{"compound": "titanium trialuminide", "space_group": "I4/mmm", "system": "N bound to the Ti vacancy", "method": "RPBE on rescaled r²SCAN geometries", "remark": "not checked against measurements", "log10 of the vacancies per host atom needed to trap half of the N (100 °C)": -2.5, "log10 of the vacancies per host atom needed to trap half of the N (400 °C)": -1.8, "log10 of the vacancies per host atom needed to trap half of the N (800 °C)": -1.5}
{"compound": "nickel monosilicide", "space_group": "Pnma", "system": "N bound to the Si vacancy", "method": "r2SCAN", "remark": "not checked against measurements", "log10 of the vacancies per host atom needed to trap half of the N (100 °C)": -9.7, "log10 of the vacancies per host atom needed to trap half of the N (400 °C)": -5.6, "log10 of the vacancies per host atom needed to trap half of the N (800 °C)": -3.7}
{"compound": "Pd2Si", "space_group": "P-62m", "system": "N trapped at a vacancy of Pd, the lowest of the inequivalent Pd sites", "method": "PBEsol on rescaled r²SCAN geometries", "remark": "not checked against measurements", "log10 of the vacancies per host atom needed to trap half of the N (100 °C)": -7.0, "log10 of the vacancies per host atom needed to trap half of the N (400 °C)": -4.1, "log10 of the vacancies per host atom needed to trap half of the N (800 °C)": -2.8}
{"compound": "Al1 Ir1", "space_group": "Pm3̄m", "system": "N bound to the Ir vacancy", "method": "RPBE on rescaled r²SCAN geometries", "remark": "not checked against measurements; the real crystal is probably full of vacancies, unlike this ideal one", "log10 of the vacancies per host atom needed to trap half of the N (100 °C)": -29.5, "log10 of the vacancies per host atom needed to trap half of the N (400 °C)": -16.3, "log10 of the vacancies per host atom needed to trap half of the N (800 °C)": -10.2}
{"compound": "titanium monosilicide", "space_group": "Pnma", "system": "N bound to the Ti vacancy", "method": "r2SCAN", "remark": "not checked against measurements", "log10 of the vacancies per host atom needed to trap half of the N (100 °C)": -9.2, "log10 of the vacancies per host atom needed to trap half of the N (400 °C)": -5.1, "log10 of the vacancies per host atom needed to trap half of the N (800 °C)": -3.2}